Simulation summary

- hydroxylated (-111) face of monoclinic-phase ZrO2 bearing 4.5 bridging OH groups per square nanometer, surface Zr atom (bonded to 6 O, and to N of the adsorbate; 1.5 Å below the adsorbate-free surface's top heavy atom; one of 2 alike) beside the adsorbed product of the step O-Zr(C5H5)(NMe2)2* + O3 → O-Zr(NMe2)2(C5H5O3)* (earlier: ZrCp(NMe2)3 binds at O-H and loses NMe2 as HNMe2), adsorbed at a surface density of 0.75 × 10¹⁴ per cm²: r2SCAN ΔSCF on r2SCAN+rVV10 geometries (remark: its lab check passed, but had no case like this; its calibration, in a metal, may not carry over; the product may have lower forms; less sure for a transition metal in a compound) zirconium 3d5/2 ionisation energy referred to the adsorbate-free surface's vacuum level after calibration against a single measured line 186.01 eV